scalar-relativistic MP2 gives the isolated neutral Al–Sb diatomic system (lowest electronic state found, classical scattering by the repulsive part of the potential, by centre-of-mass energy) (remark: not checked against measurements) a transport cross section at 100 eV of 3.86 Å², a transport cross section at 300 eV of 2.33 Å² and a transport cross section at 1000 eV of 1.20 Å².
LAK predicts that BeSiZr (space group P63/mmc) (r2SCAN structure) has an areal ballistic conductance for transport normal to the (0001) plane of 0.179 ×10¹⁵ S/m², an areal ballistic conductance for transport normal to the (10-10) plane of 0.173 ×10¹⁵ S/m², an areal ballistic conductance for transport normal to the (11-20) plane of 0.170 ×10¹⁵ S/m² and an areal ballistic conductance for transport normal to the (10-11) plane of 0.175 ×10¹⁵ S/m².
r2SCAN + T-matrix and Boltzmann transport predicts that hydrogen on the oxygen site in GaInO4Zn (space group R3m) (ordered model, (1 Ga + 3 Zn)-coordinated O site, charge +1, no free-carrier scattering, 1e20 defects/cm³) (remark: this method missed its lab check on dopants that give free carriers; the defect's scattering is probably a little low; the real, disordered material conducts heat much less well) has a lattice thermal conductivity perpendicular to the c axis at 300 K of 22.0 W m-1 K-1 and a c-axis lattice thermal conductivity κ_L at 300 K of 17.3 W m-1 K-1.
CCSD(T)//PBE0-D3(BJ) predicts that the gas-phase reaction PdCp(allyl) + H2 → Pd(allyl)H + CpH (remark: not checked against measurements) has a reaction enthalpy at 298 K of 146.0 kJ mol⁻¹.
r2SCAN predicts that a Zn atom (bonded to 4 O; 3.34 Å from the defect) at an O vacancy (charge +2; the missing O was bonded to 1 In, 2 Ga and 1 Zn; nearest metals Ga at 2.1 Å, Ga at 2.2 Å, In at 2.7 Å, Ga at 3.0 Å and Zn at 3.1 Å) in a-InGaZnO (In:Ga:Zn = 2:1:1) (remark: not checked against measurements; a learned potential made the glass; includes a lasting rearrangement of the glass; without the cell's charged background, about 0.2 eV higher per unit of positive charge; with the core hole its sign may differ) has an initial-state Zn 1s core-level shift (CLS) from the mean Zn binding energy in the defect-free film of -0.39 eV and an initial-state ΔBE(Zn 1s) vs. the same atom without the defect of 0.07 eV.
PBEsol + Landauer transport gives Mn substituting for Mo at the (112)[1-10] symmetric tilt grain boundary in C11b MoSi2 (1.22 solute atoms per nm²) (remark: the same calculation in r2SCAN missed its lab check on pure metals' clean boundaries; the functionals differ widely on the added resistance; what a magnetic solute adds depends strongly on the functional; the functionals differ on the solute's moment; may not be converged; sensitive to the cell, as the crystal has few channels; its magnetic state is unsure) a specific resistance of the spin-up channel of 29.6 fΩ m² and a spin-down channel area-specific resistance of 29.6 fΩ m².
HSE06 predicts that interstitial H next to interstitial H in MgO (space group Fm-3m) (in its lowest form at each charge) (remark: the pair may not be bound; not checked against measurements) has a thermodynamic transition level ε(0/-2) relative to the valence band maximum at a hydrostatic volumetric strain of -1.5% of 6.143 eV, a thermodynamic transition level ε(0/-2) relative to the valence band maximum at a hydrostatic volumetric strain of +1.5% of 5.979 eV, a charge transition level ε(0/-2) relative to the VBM at +2% biaxial strain in the (001) plane, most favorable defect orientation of 5.815 eV, a Fermi level above E_V at which the stable charge state changes between 0 and -2, for the lowest-energy defect orientation at -1% strain under uniaxial stress along [110] of 6.061 eV and a Fermi level above E_V at which the stable charge state changes between 0 and -2, for the lowest-energy defect orientation at +1% strain under uniaxial stress along [110] of 5.975 eV.
LAK on r2SCAN geometries predicts that a Ga atom (bonded to 4 O at 1.86 to 1.91 Å) in amorphous Ga2O3 (defect-free, quenched sample 2) (remark: such values missed their lab check; a learned potential made the glass) has a ⁷¹Ga C_Q of 8.3 MHz.
PBEsol predicts that iridium on the ruthenium site in CsCl-type AlRu (remark: not checked against measurements) has a ΔE_f at a hydrostatic volume change ΔV/V_0 = -1.5% of 3 meV, a ΔE_f at a hydrostatic volume change ΔV/V_0 = +1.5% of -2 meV, a ΔE_f at -2% biaxial strain in the (001) plane of 14 meV, a ΔE_f at +2% biaxial strain in the (001) plane of 7 meV, a change in defect formation energy at -1% strain under uniaxial stress along [100] of 2 meV and a change in defect formation energy at +1% strain under uniaxial stress along [100] of 0 meV.
r2SCAN+rVV10 predicts that Ta-doped polar orthorhombic (Pca2_1) ZrO2 with Ta on 12.5% of the cation sites and compensating vacancies on 3.12% of the cation sites (stress-free, one quasi-random Zr27Ta4O64 cell) (remark: not checked against measurements) has a B_VRH of 196 GPa and a polycrystalline shear modulus in the Hill approximation of 102 GPa.
transition-state theory on optB88-vdW//r2SCAN+rVV10 gives ethanol adsorbed on Ru(0001) (clean surface) (1.01 nm² cell) (remark: not checked against measurements) an Arrhenius desorption activation energy of the intact molecule at 250 °C of 0.77 eV, a log10 of the first-order rate constant for molecular desorption in s⁻¹ at 150 °C of 7.2, a log10 of the first-order rate constant for molecular desorption in s⁻¹ at 250 °C of 9.0, a log10 of the first-order rate constant for molecular desorption in s⁻¹ at 350 °C of 10.2 and a log10 of the first-order rate constant for molecular desorption in s⁻¹ at 450 °C of 11.0.
rev-vdW-DF2 gives HfCl adsorbed on Hf/N-terminated HfN(100) a net charge of the adsorbed species by Bader analysis of -0.09 e, a work function shift on adsorption at 1 adsorbate per 1.03 nm² of 0.36 eV and a harmonic ν_max of the adsorbate of 259 cm-1.
DD-PBE0 gives a single Cl-for-O substitution in an amorphous oxide with cation composition In:Ga:Zn = 4:1:1 (at an O site originally bonded to Ga at 2.07 Å, In at 2.18 Å, In at 2.19 Å, In at 2.20 Å) (remark: a learned potential made the glass; not checked against measurements; one site in one model) a ΔE_rxn of O vacancy filling (½Cl2 reference, charge +2 → +1, E_F = E_C, negative when favored) of -0.67 eV.
HSE06 on r2SCAN+rVV10 geometries gives wurtzite MgO with 3 Be for Mg in 16 formula units (one quasi-random cell, stress-free) (remark: not checked against measurements; the wurtzite cell's phonons weren't tested) an energy relative to the rock-salt phase of 18.7 meV per formula unit.
transition-state theory with Eckart tunneling on ωB97M-V//ωB97X-D3(BJ) predicts that the gas-phase reaction Si(CH3)3(OCH3) + B(OH)(OSiH3)2 → Si(CH3)3(OB(OSiH3)2) + CH3OH (second reactant: a molecular model of boron's hydroxyl; surface modeled: silica) (remark: not checked against measurements) has a log10 k_HPL at 100 °C (k in cm³/molecule/s) of -31.4, a log10 k_HPL at 200 °C (k in cm³/molecule/s) of -28.3, a log10 k_HPL at 300 °C (k in cm³/molecule/s) of -26.2 and a log10 k_HPL at 400 °C (k in cm³/molecule/s) of -24.7.
one-shot HSE06 on r2SCAN+rVV10 orbitals and geometries predicts that a free-standing HfO2 slab (parent phase: tetragonal P42/nmc, orientation: (110), cation layers: 6) (indexed on a 3.6 × 3.6 × 5.2 Å cell, with 3 H2O taken up on each face per 26 Å² cell) (remark: not checked against measurements; some molecules are loosely bound and turn easily; sensitive to the arrangement of H; the k-mesh can miss a band edge) has a mean IE of the two faces of 6.75 eV, an electron affinity χ (two-surface average) of 0.82 eV and a calculated band gap E_g (counting any surface states) of 5.92 eV.